DFT results

crystal  space group  method  result
monoclinic Tc3Se4I  #14  r2SCAN+rVV10 shifted to the HSE06 gap  n(589 nm) at 54° from the a axis 3.72; refractive index n for 589 nm light polarised at 29° to the c axis 4.15; real part of the refractive index for E ∥ b at 589 nm 4.23
monoclinic HgTcF6  #12  r2SCAN+rVV10 shifted to the HSE06 gap  real part of the refractive index for E ∥ b at 589 nm 1.67; refractive index n for 589 nm light polarised at 31° to the c axis 1.79; n(589 nm) at 41° from the a axis 1.87
CsBiCdCl6  P312  r2SCAN+rVV10 shifted to the HSE06 gap  ordinary-ray index of refraction at a wavelength of 589 nm 1.83; refractive index along the c axis at 589 nm 1.81
tetragonal Li2UPuF8  #82  r2SCAN+U shifted to the HSE06 gap  ordinary-ray index of refraction at a wavelength of 589 nm 1.46; refractive index along the c axis at 589 nm 1.33
orthorhombic KThBr5  #63  r2SCAN+rVV10 shifted to the HSE06 gap  refractive index at 589 nm for light polarized along a 1.87; real part of the refractive index for E ∥ b at 589 nm 1.93; refractive index along the c axis at 589 nm 1.89
orthorhombic Ba5ZrN4F2  #38  r2SCAN shifted to the HSE06 gap  refractive index at 589 nm for light polarized along a 2.59; real part of the refractive index for E ∥ b at 589 nm 2.66; refractive index along the c axis at 589 nm 2.44
monoclinic Tl3LaSm2S6  #12  r2SCAN+rVV10 shifted to the HSE06 gap  refractive index at 589 nm for light polarized along a 2.72; real part of the refractive index for E ∥ b at 589 nm 2.72; refractive index along c* at a wavelength of 589 nm 2.76
monoclinic NpH2Cl8  #12  r2SCAN+rVV10 shifted to the HSE06 gap  real part of the refractive index for E ∥ b at 589 nm 2.16; n(589 nm) at 42° from the a axis 2.21; refractive index n for 589 nm light polarised at 43° to the c axis 2.24
trigonal Mg2MnF6  #162  r2SCAN+U shifted to the HSE06 gap  ordinary-ray index of refraction at a wavelength of 589 nm 1.43; refractive index along the c axis at 589 nm 1.42
monoclinic RbPbTaO4  #11  r2SCAN shifted to the HSE06 gap  589 nm index of refraction with vibration direction nearly normal to (001) 1.79; real part of the refractive index for E ∥ b at 589 nm 1.84; n(589 nm) at 10° from the a axis 1.86
hexagonal NaBaAs  #189  r2SCAN+rVV10 shifted to the HSE06 gap  ordinary-ray index of refraction at a wavelength of 589 nm 3.54; refractive index along the c axis at 589 nm 3.24
TiO  P1  r2SCAN+U shifted to the HSE06 gap  refractive index n for 589 nm light polarised at 48° to the c axis 2.94; n(589 nm) at 34° from the a axis 3.79; refractive index n for 589 nm light polarised at 53° to the c axis 4.15